Computed values

The step edge parallel to [-111] between (211) terraces of molybdenum [Im-3m] (10-fold coordinated Mo atom (neighbors within 3.25 Å) on the stepped (523) surface with 11.1 Å wide terraces and unreconstructed single-layer steps) was studied in GGA-PBEsol, where its displacement Δz from the ideal bulk site along the outward normal of the vicinal surface equals -0.09 Å, its average bond length change relative to bulk equals -1.7 % and its centre of the occupied d band (ε<sub>d</sub> − E<sub>F</sub>) equals -2.40 eV.
The (100) surface of RuAl [Pm-3m] (17.9 Å slab, relaxed in the 1×1 cell, cut between atomic planes 1.49 Å apart, with Ru outermost on one side and Al on the other, on the side cut with Al outermost, for the outermost Al atom) was studied in r²SCAN (remark: r2SCAN probably overstates the clean faces' magnetism), where its vertical shift from the bulk lattice site (positive towards the vacuum) equals -0.21 Å, its displacement parallel to the surface from the ideal bulk site equals 0.00 Å, its QTAIM atomic charge equals 1.64 e, its nearest Al–Ru separation equals 2.437 Å and its local magnetic moment equals 0.00 Bohr magnetons.
Within GGA-PBEsol, the open [1-100] step on the (0001) surface of cobalt metal [P6<sub>3</sub>/mmc] (average over 6-fold coordinated Co atoms (neighbors within 2.92 Å) and both alternating single-layer steps on the unreconstructed stepped (11-26) surface with 3.7 Å wide terraces) is found to have a displacement Δz from the ideal bulk site along the outward normal of the vicinal surface of -0.15 Å, an average bond length change relative to bulk of -3.0 %, a centre of the occupied d band (ε<sub>d</sub> − E<sub>F</sub>) of -2.06 eV and a local magnetic moment of 1.89 Bohr magnetons.
Within GGA-PBEsol, the B step (close-packed, with a triangular microfacet) on the (111) surface of NiSi2 (fluorite structure, unreconstructed, terrace ending in a whole Si-Ni-Si layer, one layer high, from the vicinal (553) surface with terraces 14.3 Å wide, third lowest-energy edge termination in PBEsol at midway chemical potentials, whose least coordinated atom is Si with 4 neighbours, with 1 more Si atom per period than the crystal and its terraces would have, mean over the Si atoms with 7 neighbours within 2.80 Å) is found to have a displacement Δz from the ideal bulk site along the outward normal of the vicinal surface of 0.01 Å and an average bond length change relative to bulk of -0.8 %.
Within r²SCAN, the (311) surface of Ir [Fm-3m] (16.2 Å slab, relaxed in the 1×1 cell, cut between atomic planes 1.16 Å apart, for the Ir atom 0.90 Å below the outermost atom) is found to have a vertical shift from the bulk lattice site (positive towards the vacuum) of 0.07 Å, a displacement parallel to the surface from the ideal bulk site of 0.02 Å, a QTAIM atomic charge of 0.00 e and a nearest-neighbor Ir-Ir distance of 2.594 Å.
Within GGA-PBEsol, the step edge parallel to [1-10] between (110) terraces of elemental tantalum [Im-3m] (11-fold coordinated Ta atom (neighbors within 3.41 Å) on the stepped (3 3 -2) surface with 4.9 Å wide terraces and unreconstructed single-layer steps) is found to have a displacement Δz from the ideal bulk site along the outward normal of the vicinal surface of -0.05 Å, an average bond length change relative to bulk of -1.4 % and a centre of the occupied d band (ε<sub>d</sub> − E<sub>F</sub>) of -1.67 eV.
The step (edge ∥ [010]) on the (100) surface (Al termination) of nickel monoaluminide [Pm-3m] (unreconstructed monolayer-high step on vicinal (301) with 8.6 Å wide terraces, second most favorable edge termination in PBEsol at the midpoint of the chemical potential range, 6-fold Al as its least coordinated atom, 0.5 extra Al atoms per step repeat over bulk plus terraces, at the 6-fold coordinated Al atom with a 2.98 Å bond cutoff) was studied in GGA-PBEsol, where its displacement Δz from the ideal bulk site along the outward normal of the vicinal surface equals -0.25 Å and its average bond length change relative to bulk equals 3.2 %.
the columbium carbide (1 0 0) surface [Fm-3m] (bulk cleaved between layers separated by 2.24 Å, 15.7 Å slab with Nb and C in each outermost layer, after relaxation in the 1×1 cell, Nb lying 0.18 Å inward of the outermost atom) was studied in r²SCAN, where its vertical shift from the bulk lattice site (positive towards the vacuum) equals -0.17 Å, its displacement parallel to the surface from the ideal bulk site equals 0.00 Å, its QTAIM atomic charge equals 1.81 e and its nearest Nb–C separation equals 2.053 Å.
the cobalt disilicide (1 1 1) surface [Fm-3m] (fluorite-type structure, 15.3 Å slab, relaxed in the 1×1 cell, cut between atomic planes 1.53 Å apart, with Si outermost on both sides, for the outermost Si atom) was studied in r²SCAN, where its vertical shift from the bulk lattice site (positive towards the vacuum) equals -0.12 Å, its displacement parallel to the surface from the ideal bulk site equals 0.00 Å, its QTAIM atomic charge equals 0.43 e and its nearest Si–Co separation equals 2.263 Å.
Within r²SCAN, the tungsten monocarbide (0001) surface [P-6m2] (WC-type structure, 17.0 Å slab, relaxed in the 1×1 cell, cut between atomic planes 1.42 Å apart, with C outermost on one side and W on the other, on the side cut with W outermost, for the outermost W atom) is found to have a vertical shift from the bulk lattice site (positive towards the vacuum) of -0.04 Å, a displacement parallel to the surface from the ideal bulk site of 0.00 Å, a QTAIM atomic charge of 0.70 e and a nearest W–C separation of 2.159 Å.
the barium metatitanate (1 0 0) surface [P4mm] (tetragonal perovskite structure, 15.9 Å slab, relaxed in the 1×1 cell, cut between atomic planes 1.99 Å apart, with Ti and O outermost on one side and Ba and O on the other, on the side cut with Ba and O outermost, for the O atom 1.91 Å below the outermost atom) was studied in r²SCAN (remark: in r2SCAN the structure is unstable, or nearly so, even before it's strained; may depend on the slab's thickness), where its vertical shift from the bulk lattice site (positive towards the vacuum) equals 0.02 Å, its displacement parallel to the surface from the ideal bulk site equals 0.00 Å, its QTAIM atomic charge equals -1.31 e and its nearest O–Ti separation equals 1.992 Å.
Within GGA-PBEsol, the A step (close-packed, with a square microfacet) on the (111) surface of Al3Sc (L12 structure, unreconstructed, one layer high, from the vicinal (112) surface with terraces 6.7 Å wide, lowest-energy edge termination in PBEsol at midway chemical potentials, whose least coordinated atom is Sc with 7 neighbours, with 0.33 more Sc atoms per period than the crystal and its terraces would have, mean over the Al atoms with 9 neighbours within 3.46 Å) is found to have a displacement Δz from the ideal bulk site along the outward normal of the vicinal surface of 0.12 Å and an average bond length change relative to bulk of 0.2 %.